Calculated properties

Task: estimate the HSE06-D3(BJ)//r2SCAN+rVV10 result for the reaction MoOCl4* + H2 → MoHCl4(OH)* on amorphous Al2O3 with 7.2 OH per nm², carrying the product of MoCl5 → MoCl4* + Cl* (with one of the surface's O pulled off it and onto the Mo in the product's settled form, so that the unit has no bond to the surface) (A = 1.11 nm² per cell) (remark: not checked against measurements; one patch of a glass that a learned potential made; the precursor's own reaction is doubtful; the slab has a lower form).
Answer: surface reaction barrier starting from the adsorbed state 2.12 eV, transition-state energy referenced to the reactants at infinite separation 2.04 eV and ΔE_rxn (separated reactants → adsorbed products, surface annealed) 0.89 eV

Q: What does binary-encounter-Bethe (BEB) theory on Hartree-Fock orbitals with an ωB97M-V threshold give for gaseous Ge(SiH3)3 (name: tris(silyl)germanium) (remark: not checked against measurements)?
A: The electron-impact ionization rate constant (Maxwellian EEDF, T_e = 2 eV) is 8.6e-16 m³/s, the electron-impact ionization rate constant (Maxwellian EEDF, T_e = 3 eV) is 5.6e-15 m³/s, the electron-impact ionization rate constant (Maxwellian EEDF, T_e = 5 eV) is 3.1e-14 m³/s and the electron-impact ionization rate constant (Maxwellian EEDF, T_e = 10 eV) is 1.4e-13 m³/s.

Q: What does dielectric-dependent range-separated hybrid r2SCAN give for an adatom of H on free-standing monolayer 1T-SnS2 (remark: such values missed their lab check)?
A: The charge-state transition level (+/0) referenced to the VBM is 2.46 eV, the donor ionization energy (+/0) is 1.12 eV, the vacuum-aligned ε(+1/0) is -5.56 eV, the acceptor ionization energy (0/-) is 3.00 eV, the charge-state transition level (0/-) under the CBM is 0.58 eV and the vacuum-aligned ε(0/-1) is -5.02 eV.

Q: What does DFT (r2SCAN) give for an In atom (bonded to 5 O; 4.00 Å from the defect) at an O vacancy holding two H (charge 0; as two H on metals; the missing O was bonded to 1 In and 2 Ga; nearest metals Ga at 2.0 Å, Ga at 2.0 Å, In at 2.4 Å, Zn at 2.9 Å and Zn at 3.0 Å) in amorphous InGaZnO4 (a-InGaZnO4) (remark: such values missed their lab check, which had only other elements; a learned potential made the glass; the sign means little, as η is near 1)?
A: The ¹¹⁵In quadrupole coupling C_Q (eQV_zz/h) is -182 MHz and the EFG asymmetry parameter η is 0.95.

Q: What does DFT (r2SCAN) give for an O atom (bonded to 3 In and 1 Zn; 2.75 Å from the defect) at an O vacancy holding one H (charge -1; as H on metal; the missing O was bonded to 3 In and 1 Zn; nearest metals In at 1.7 Å, Zn at 2.1 Å, In at 2.5 Å, In at 2.6 Å and In at 3.4 Å) in amorphous In-Ga-Zn oxide (In:Ga:Zn = 5:1:3) (remark: not checked against measurements; a learned potential made the glass; it may ionize in a larger cell; metals trap two of the electrons, and in HSE06 such forms are almost never as stable as charge +1; without the cell's charged background, about 0.2 eV higher per unit of positive charge; with the core hole its sign may differ)?
A: The ΔE_B(O 1s, initial state) with respect to the pristine-film O average is -0.17 eV and the O 1s binding energy shift without final-state effects, relative to the same atom in the absence of the defect is -0.22 eV.

Q: What does optB88-vdW//r2SCAN+rVV10 give for the reaction MoO2Cl* + H2 → MoHO2* + HCl on TiN(111), with a full layer of O in the places of the next N, and H on one O in three, carrying the product of O-H* + MoO2Cl2 → O-MoO2Cl* + HCl (0.93 nm² cell) (remark: not checked against measurements)?
A: The ΔE_r for non-interacting reactants going to non-interacting products is 1.44 eV.

Task: estimate the optB88-vdW//r2SCAN+rVV10 result for the reaction O-H* + Hf(MeCp)2Me2 → O-Hf(MeCp)2Me* + CH4 (Hf(MeCp)2Me2 = dimethylbis(methylcyclopentadienyl)hafnium) at a full inhibitor layer of (dimethylamino)trimethylsilane (bound by SiMe3(NMe2) + H* → SiC3H9* + C2H7N; 2.8 per nm²) on amorphous SiO2 with 4.1 OH/nm² (A = 1.45 nm² per cell) (remark: not checked against measurements; a spectator ligand has slipped on or left its metal; one patch of a glass that a learned potential made; the slab has a lower form).
Answer: ΔE, separated reactants → adsorbed products 0.62 eV and ΔE_r for non-interacting reactants going to non-interacting products 0.25 eV

Task: estimate the r2SCAN+rVV10//rev-vdW-DF2 result for SiH3 adsorbed on the Mo(110) surface precovered with 2.9 × 10^14 (CH3)3CN/cm² (in-plane cell area 1.75 nm²) (remark: the same calculation in rev-vdW-DF2 missed its lab check on clean surfaces; an adsorbed state may be short-lived; the clean surface's cell may differ in width).
Answer: change in adsorption energy relative to the clean surface (positive = weaker binding) 0.12 eV

Q: What does PBEsol + non-self-consistent spin-orbit coupling on rescaled r2SCAN geometries give for an isolated 1.42 nm thick (111) slab of cubic Ag (space group Fm-3m, no. 225) (6 monolayers)?
A: The density of states at the Fermi level is 0.280 states/(eV atom).

Task: estimate the RPBE on rescaled r2SCAN geometries result for brittle cleavage parallel to the (101) crystallographic plane of orthorhombic TiSi2 (space group Fddd, no. 70) (structure type C54, axis convention c > a > b, cut across a 1.03 Å interlayer gap, each face ending in Si atoms) (remark: not checked against measurements).
Answer: relaxed cleavage energy (sum over both faces, 1×1 cell) 3.52 J/m², unrelaxed work of separation (both surfaces combined) 3.74 J/m² and peak cohesive stress in unrelaxed cleavage, approximated by the stress at r2SCAN's peak-stress opening 28.8 GPa

Q: What does CCSD(T)//ωB97X-D3(BJ) give for the gas-phase dissociative electron attachment e⁻ + SnMe2(NH2)2 → SnMe(NH2)2 + CH3⁻ (remark: not checked against measurements)?
A: The thermodynamic threshold energy at 0 K is 2.83 eV.

Task: estimate the ωB97X-D3(BJ) result for gaseous ReO3Br⁻ (doublet, anion of: bromotrioxorhenium).
Answer: largest angle subtended at Re by two O atoms 116 °

Q: What does RPBE give for diffusion of the Al self-interstitial along the Σ9 (221)[1-10] symmetric tilt grain boundary in CsCl-type NiAl (remark: not checked against measurements; the defect's lowest form includes an antisite, and might come apart)?
A: The defect formation energy at the boundary minus that of the same defect in bulk NiAl is -4.56 eV.

Task: estimate the DFT (r2SCAN) result for cubic zinc-blende GaN with 25% of the cations substituted by Gd (0 GPa, Ga36Gd12N48 quasirandom supercell, single configuration) (remark: not checked against measurements).
Answer: energy difference from the wurtzite phase, E − E_wurtzite 74.2 meV per formula unit

Q: What does r2SCAN+rVV10 give for the clean Ir(111) surface after uptake of 7.9 I atoms/nm² (surface area of 0.76 nm² per cell) (remark: this method missed its lab check on level shifts)?
A: The work function is 4.57 eV and the work function change relative to the unmodified surface is -1.08 eV.

Q: What does r2SCAN with semicore states give for an O atom (bonded to 2 In and 2 Ga at 2.00 to 2.24 Å) in amorphous multicomponent oxide with In, Ga and Zn cations in a mole ratio of 2:3:1 (quenched sample no. 2, free of defects) (remark: such values missed their lab check; a learned potential made the glass; the sign means little, as η is near 1)?
A: The NQCC C_Q for ¹⁷O is 2.04 MHz.

Task: estimate the r2SCAN on r2SCAN+rVV10 geometries result for the reaction Si-O + HF → Si-F + H-O of one molecule with one Si-O bond in amorphous Hf2Si2O5N2 (at one 1.59 Å bond picked as typical, with the attacked Si bonded to 2 O and 2 N, and the leaving O to 1 Si and 1 Hf at an angle of 171° to the bond) (remark: not checked against measurements; a learned potential made the glass; other bonds change too; the search is unsure in glasses with a metal).
Answer: energy of the pre-reaction complex relative to the gas-phase molecule and the bare glass -0.71 eV

Q: What does HSE06 ΔSCF on r2SCAN+rVV10 geometries give for a C atom (bonded to H, N and C; one of 2 alike) of intact adsorbed pyridine on clean monoclinic ZrO2(-111) surface (θ = 0.75 nm⁻²) (remark: not checked against measurements)?
A: The core-level C 1s binding-energy shift (relative to C bonded to H, N and C in gaseous pyridine) is 0.05 eV.

Q: What does r2SCAN+rVV10 give for the reaction Cu* + HCl(g) + CNCH3(g) → CuCl(CNCH3)(g) + 0.5 H2(g) at the added Cu atom (originally bonded to 3 Cu) on Cu(111) with an adatom (1.37 nm² cell) (remark: not checked against measurements)?
A: The overall energy of reaction per atom etched is -1.25 eV.

Task: estimate the hybrid DFT (HSE06) result for Sc on In's site in bixbyite In2O3 (space group Ia-3) (in its lowest form at each charge) (remark: the supercell may bias an open shell's anisotropy; it may have changed its form; not checked against measurements).
Answer: change in defect formation energy at +2% biaxial strain in the (001) plane, most favorable orientation, charge state +1, Fermi level at the VBM -36 meV

Q: What does PBE0-D3(BJ)//ωB97X-D3(BJ) give for gaseous Me2S2 (name: dimethyl disulfide)?
A: The IP_vert is 8.75 eV and the adiabatic ionization energy is 7.86 eV.

Q: What does RPBE//rev-vdW-DF2 give for the reaction Ti(N(CH3)2)2Cl2* + AlH2* → Ti(N(CH3)2)2Cl* + AlH2Cl* on Al-terminated Al3Ti(110) (remark: this method puts whole depositions too far uphill)?
A: The energy of reaction with all species adsorbed separately is -0.49 eV.

Q: What does HISS give for interstitial O in amorphous In-Ga-Zn oxide (In:Ga:Zn = 3:2:1) (at a site where it rests at charge 0 as a peroxide ion, with O bonded to In at 2.35 Å, In at 2.38 Å, In at 2.44 Å, and O bonded to In at 2.13 Å, In at 2.17 Å, In at 2.43 Å, Fermi level at the conduction band minimum, against ½O2) (remark: a learned potential made the glass; not checked against measurements, and a related check on crystals missed; a single hole may be bound too weakly; one site in one model)?
A: The E_f (q = -1) is -0.50 eV.

Q: What does LAK on r2SCAN geometries give for an In atom (with a share of the trapped electrons; neighbours O at 2.07, 2.13, 2.18 and 2.28 Å; nearest metal Ga at 2.70 Å; 1.83 Å from the defect) at an O vacancy (charge 0; the missing O was bonded to 2 In, 1 Ga and 1 Zn; nearest metals Ga at 1.6 Å, In at 1.8 Å, Zn at 2.3 Å, In at 2.7 Å and In at 3.5 Å) in amorphous multicomponent oxide with In, Ga and Zn cations in a mole ratio of 5:1:6 (remark: such values missed their lab check, which had only other elements; a learned potential made the glass)?
A: The ¹¹⁵In quadrupole coupling C_Q (eQV_zz/h) is 355 MHz and the EFG asymmetry parameter η is 0.26.